DFT results

[DFT-r2SCAN] RuCa₄O₆ in R3̄c: free path beyond which half of the heat is carried at 300 K by the Boltzmann equation in r2SCAN = 22.1 nm, share of the heat-carrying phonons' scattering that is by four-phonon collisions at 300 K by the Boltzmann equation in r2SCAN = 7.0 %
[r2SCANh] Pt₃HgO₆ in Cmmm: theoretical band gap = 0.97 eV
[r2SCAN+U] V₁₀BaO₁₇ in C2/c: formation energy = -2.61 eV/atom
[DFT-r2SCAN] Zr₂Hf₂C₃O in R3̄m: density = 9.76 g/cm³, energy above competing phases = 36 meV/atom, states at Fermi level = 0.29 per eV per atom
[DFT-HSE06] SrPo in Fm3̄m: lattice thermal conductivity in its best direction at 300 K by the Boltzmann equation in HSE06 = 5.59 W/(m K), rise in the lattice thermal conductivity in HSE06 at 300 K with one isotope of each element = 0.1 %
[DFT-r2SCAN] Ta3Te2 in R32: root-mean-square Fermi velocity = 2.59 10⁵ m/s, plasma frequency along a = 2.79 eV, plasma frequency along b = 2.79 eV, plasma frequency along c = 2.66 eV
[r2SCAN+U] Mn₇P₆O₂₄ in P1̄: theoretical least direct gap = 0.75 eV
[the bands' velocities (r2SCAN, with PBEsol's spin-orbit correction)] ZrTa3C4 in I4/mmm: plasma energy in r2SCAN = 6.96 eV